First-principles data

[ωB97M-V//ωB97X-D3(BJ)] reaction Ga(GeH3)Cl2⁺(g) → GaCl2(g) + GeH3⁺(g) (remark: not checked against measurements): dissociation energy D_0 = 1.09 eV
[PBEsol + dilute-defect thermodynamics] NiSi (Pnma), 0.2 at.% excess Ni (remark: the same calculation in r2SCAN missed its lab check on diffusion in compounds): effective activation energy of Si vacancy diffusion along the c axis at 300 °C (formation + migration) = 2.30 eV, apparent activation energy for diffusion parallel to c by the Ni interstitial mechanism at 300 °C, formation and migration energies combined = 2.43 eV, apparent activation energy for diffusion parallel to c by the Si interstitial mechanism at 300 °C, formation and migration energies combined = 4.86 eV